{"formula": "spinel zinc gallium oxide", "case": "Sc replacing Zn (ScZn), 1 out of 8", "xc": "HSE06", "computed widest band gap in the vicinity of the Fermi level [eV]": 4.168, "computed ε(lowest unoccupied) − ε(highest occupied) [eV]": 0.000}
{"formula": "AsSe2", "case": "neutral Se vacancy (VSe) (next to 1 As) in a sheet, 30 atoms per supercell", "xc": "r2SCAN", "remark": "doubtful: the result may have an error that comes from the set-up or the analysis", "mean radial shift ⟨Δr⟩ of the defect's first neighbours (negative if inward) [Å]": -0.246}
{"formula": "CaLaSe2", "sg": "I41/amd", "xc": "HISS", "DOS near E_F (about ±0.2 eV) [states/eV per atom]": 0.327}
{"formula": "Sn2Ge3", "sg": "C2/m, No. 12", "case": "neutral Li in an interstitial position (Li_i), 30 atoms per supercell", "xc": "PBEsol", "largest displacement of a host atom [Å]": 0.122}
{"formula": "Au7Cu2", "sg": "P-62m", "xc": "EAM (force field)", "C11 [GPa]": 267.0, "C12 [GPa]": 187.0, "C13 [GPa]": 148.7, "C33 [GPa]": 239.6, "C44 [GPa]": -12.54}
{"formula": "In2Lu6S7O5", "sg": "P1, No. 1", "xc": "PBEsol", "remark": "doubtful: the cell and its end members may not have kept one structure", "excess enthalpy over a mechanical mixture of R-3 Lu3InO6 and R-3 Lu3InS6 [meV atom⁻¹]": 108.0}
{"formula": "2H-zinc monoselenide", "xc": "optB86b-vdW", "computed widest band gap in the vicinity of the Fermi level [eV]": 1.251, "computed ε(lowest unoccupied) − ε(highest occupied) [eV]": 1.251, "measured": "band gap = 2.8 eV (wurtzite, 300 K, direct)"}
{"formula": "Ga3MnLa3Ge2(10-10) surface", "sg": "P-62m, No. 189", "case": "6.2 Å thick layer", "xc": "MACE-MPA-0 (machine-learned potential)", "remark": "not the ground state", "surface energy [J/m²]": 0.84}
{"formula": "Pt3Ca4", "sg": "R-3m, No. 166", "xc": "r2SCAN", "DOS near E_F (about ±0.2 eV) [states/eV per atom]": 0.338}
{"formula": "OsFrF6", "sg": "R-3, No. 148", "xc": "r2SCAN", "maximum spin magnetic moment on a single atom [μB]": 2.281}
{"formula": "FeScO3", "sg": "Pnma, No. 62", "xc": "PBEsol+DMFT", "largest persistent d-electron local moment in the paramagnet [μB]": 4.660, "maximum short-time (τ = 0) d-shell moment [μB]": 4.691}
{"formula": "Ir2ZnAl", "sg": "P4/mmm", "xc": "HSE06", "DOS near E_F (about ±0.4 eV) [states/eV per atom]": 0.190}
{"formula": "CdTe (cadmium(II) telluride)", "sg": "Pnma, No. 62", "case": "(0 0 1)-oriented surface, 7.7 Å thick layer", "xc": "r2SCAN", "remark": "doubtful: the cells may differ in a second way, such as a distortion that only some of them made, so their differences needn't come from the stated change", "surface energy [J/m²]": 0.11}
{"formula": "Zn2Rh3Mo(1 0 1) surface", "sg": "P4/mmm, No. 123", "case": "10.9 Å thick layer", "xc": "LDA (VWN)", "DOS near E_F (about ±0.2 eV) [states/eV per atom]": 0.737}
{"formula": "Al3PdCa2(10-10) surface", "sg": "P6_3/mmc, No. 194", "case": "4.8 Å thick layer", "xc": "HSE06", "vacuum work function [eV]": 3.20}
{"formula": "MgCaGe", "sg": "P4/nmm, No. 129", "xc": "r²SCAN+rVV10", "remark": "doubtful", "hole effective mass m_h* harmonically averaged over directions [m₀]": 0.214}